Simulation summary

According to r2SCAN, LaMgMnGe2 (I-4m2) has a magnitude of the Mg quadrupole coupling constant of 0.569 MHz, a highest Mg NQR frequency of 0.171 MHz, a manganese electric field gradient (V_zz) of -1.20 ×10²¹ V/m², a manganese electric field gradient (EFG) asymmetry parameter of 0.00, a magnitude of the Mn quadrupole coupling constant of 9.55 MHz and a highest Mn NQR frequency of 2.86 MHz.
At the r2SCAN level, Zn2Ga2Al3 (P-1) shows a magnitude of the Ga quadrupole coupling constant of 6.00 MHz and a highest Ga NQR frequency of 3.42 MHz.
According to r2SCAN+rVV10, AlGeSe (#166) has a magnitude of the Ge quadrupole coupling constant of 16.5 MHz, a highest Ge NQR frequency of 2.75 MHz, a selenium electric field gradient (V_zz) of -13.2 ×10²¹ V/m² and a selenium electric field gradient (EFG) asymmetry parameter of 0.00.
At the r2SCAN level, Cr2CoRh intermetallic (#139) shows a magnitude of the Co quadrupole coupling constant of 71.8 MHz, a highest Co NQR frequency of 15.2 MHz, a rhodium electric field gradient (V_zz) of -1.53 ×10²¹ V/m² and a rhodium electric field gradient (EFG) asymmetry parameter of 0.46.
According to r2SCAN+U, CrMn2SbO6 (#14) has a magnitude of the Cr quadrupole coupling constant of 6.62 MHz, a highest Cr NQR frequency of 3.41 MHz, an antimony electric field gradient (V_zz) of 2.95 ×10²¹ V/m², an antimony electric field gradient (EFG) asymmetry parameter of 0.24, a magnitude of the Sb quadrupole coupling constant of 38.8 MHz and a highest Sb NQR frequency of 11.5 MHz.
According to r2SCAN, the chromium nickel boride CrNi2B4 (#71) has a magnitude of the Ni quadrupole coupling constant of 16.3 MHz and a highest Ni NQR frequency of 8.42 MHz.
At the r2SCAN level, Ti6AlBi intermetallic (#38) shows a magnitude of the Bi quadrupole coupling constant of 99.8 MHz and a highest Bi NQR frequency of 16.4 MHz.
At the r2SCAN level, the ruthenium aluminum germanide Ru2AlGe (#51) shows a magnitude of the Ge quadrupole coupling constant of 8.17 MHz and a highest Ge NQR frequency of 1.36 MHz.
According to r2SCAN, NbPt6Cu (P4/mmm) has a magnitude of the Cu quadrupole coupling constant of 10.8 MHz and a highest Cu NQR frequency of 5.41 MHz.
At the r2SCAN+U level, the barium samarium molybdenum oxide Ba2SmMoO6 (#2) shows a magnitude of the Mo quadrupole coupling constant of 3.77 MHz and a highest Mo NQR frequency of 1.13 MHz.
At the r2SCAN level, stillwellite-type PrGeBO5 (#144) shows a magnitude of the B quadrupole coupling constant of 0.514 MHz and a highest B NQR frequency of 0.285 MHz.
According to r2SCAN, the calcium aluminum osmium oxide Ca2AlOsO6 (#14) has a magnitude of the Al quadrupole coupling constant of 0.842 MHz and a highest Al NQR frequency of 0.252 MHz.
According to r2SCAN, Sc2PtAl3 intermetallic (#166) has a magnitude of the Al quadrupole coupling constant of 3.25 MHz and a highest Al NQR frequency of 0.928 MHz.
According to r2SCAN, Sr2Zn4Ge3Bi (#115) has a magnitude of the Bi quadrupole coupling constant of 492 MHz and a highest Bi NQR frequency of 82.0 MHz.
According to r2SCAN, Mg2Ag8Ga intermetallic (#12) has a magnitude of the Ga quadrupole coupling constant of 3.92 MHz and a highest Ga NQR frequency of 2.08 MHz.
At the r2SCAN+rVV10 level, C12H8ClN3OS (#2) shows a magnitude of the S quadrupole coupling constant of 36.8 MHz, a highest S NQR frequency of 18.9 MHz, a chlorine electric field gradient (V_zz) of 34.8 ×10²¹ V/m², a chlorine electric field gradient (EFG) asymmetry parameter of 0.15, a magnitude of the Cl quadrupole coupling constant of 68.8 MHz and a highest Cl NQR frequency of 34.5 MHz.
At the r2SCAN+U level, K2VF5·H2O (#15) shows a magnitude of the V quadrupole coupling constant of 11.5 MHz, a highest V NQR frequency of 2.45 MHz, an oxygen electric field gradient (V_zz) of -13.6 ×10²¹ V/m², an oxygen electric field gradient (EFG) asymmetry parameter of 0.65, a magnitude of the O quadrupole coupling constant of 8.44 MHz and a highest O NQR frequency of 2.37 MHz.
According to r2SCAN, the barium platinum aluminum germanide Ba2Pt6AlGe (#12) has a magnitude of the Al quadrupole coupling constant of 15.0 MHz, a highest Al NQR frequency of 4.47 MHz, a germanium electric field gradient (V_zz) of -8.90 ×10²¹ V/m², a germanium electric field gradient (EFG) asymmetry parameter of 0.01, a magnitude of the Ge quadrupole coupling constant of 42.2 MHz and a highest Ge NQR frequency of 7.03 MHz.
At the r2SCAN level, the erbium vanadium oxide ErVO4 (#141) shows a magnitude of the O quadrupole coupling constant of 1.20 MHz and a highest O NQR frequency of 0.330 MHz.
According to r2SCAN+rVV10, CuS2O8 (#12) has a magnitude of the S quadrupole coupling constant of 6.81 MHz and a highest S NQR frequency of 3.64 MHz.
At the r2SCAN level, the strontium copper gold arsenide Sr2CuAu3As4 (#115) shows a magnitude of the Cu quadrupole coupling constant of 0.379 MHz and a highest Cu NQR frequency of 0.190 MHz.
According to r2SCAN+rVV10, Sr2PdPt3Bi4 intermetallic (#115) has a magnitude of the Pd quadrupole coupling constant of 4.50 MHz and a highest Pd NQR frequency of 1.35 MHz.
According to r2SCAN, NiCu4Zn intermetallic (#12) has a magnitude of the Zn quadrupole coupling constant of 5.86 MHz and a highest Zn NQR frequency of 1.76 MHz.
According to r2SCAN, Hf2NbSn (P4/mmm) has a magnitude of the Nb quadrupole coupling constant of 38.1 MHz, a highest Nb NQR frequency of 6.35 MHz, a tin electric field gradient (V_zz) of 0.14 ×10²¹ V/m² and a tin electric field gradient (EFG) asymmetry parameter of 0.00.
According to r2SCAN, Zr2CoZn intermetallic (#38) has a magnitude of the Zn quadrupole coupling constant of 15.2 MHz and a highest Zn NQR frequency of 4.52 MHz.
At the r2SCAN level, the barium copper scandium sulfide BaCuScS3 (#63) shows a magnitude of the Cu quadrupole coupling constant of 4.42 MHz, a highest Cu NQR frequency of 2.26 MHz, a scandium electric field gradient (V_zz) of 0.92 ×10²¹ V/m², a scandium electric field gradient (EFG) asymmetry parameter of 0.29, a magnitude of the Sc quadrupole coupling constant of 4.92 MHz and a highest Sc NQR frequency of 1.04 MHz.
According to r2SCAN, the copper zinc gallium selenide CuZnGaSe3 (#8) has a magnitude of the Zn quadrupole coupling constant of 4.38 MHz, a highest Zn NQR frequency of 1.17 MHz, a gallium electric field gradient (V_zz) of -3.82 ×10²¹ V/m², a gallium electric field gradient (EFG) asymmetry parameter of 0.41, a magnitude of the Ga quadrupole coupling constant of 15.8 MHz and a highest Ga NQR frequency of 8.11 MHz.
At the r2SCAN level, LaAu12Al6 intermetallic (#166) shows a magnitude of the Al quadrupole coupling constant of 3.23 MHz and a highest Al NQR frequency of 0.855 MHz.
At the r2SCAN level, Ca2NaSbO (#123) shows a magnitude of the Ca quadrupole coupling constant of 5.05 MHz, a highest Ca NQR frequency of 1.08 MHz, an antimony electric field gradient (V_zz) of 3.83 ×10²¹ V/m², an antimony electric field gradient (EFG) asymmetry parameter of 0.00, a magnitude of the Sb quadrupole coupling constant of 50.2 MHz and a highest Sb NQR frequency of 15.1 MHz.
According to r2SCAN, Sc2Pd2In intermetallic (#71) has a magnitude of the Pd quadrupole coupling constant of 226 MHz, a highest Pd NQR frequency of 67.6 MHz, an indium electric field gradient (V_zz) of 16.1 ×10²¹ V/m², an indium electric field gradient (EFG) asymmetry parameter of 0.54, a magnitude of the In quadrupole coupling constant of 300 MHz and a highest In NQR frequency of 48.9 MHz.
According to r2SCAN+rVV10, GaBa3Se4Cl (#62) has a magnitude of the Cl quadrupole coupling constant of 4.85 MHz and a highest Cl NQR frequency of 2.70 MHz.
At the r2SCAN level, Ca2Ni2Al (C2/c) shows a magnitude of the Ni quadrupole coupling constant of 12.5 MHz, a highest Ni NQR frequency of 6.30 MHz, an aluminum electric field gradient (V_zz) of -1.64 ×10²¹ V/m², an aluminum electric field gradient (EFG) asymmetry parameter of 0.46, a magnitude of the Al quadrupole coupling constant of 5.80 MHz and a highest Al NQR frequency of 1.67 MHz.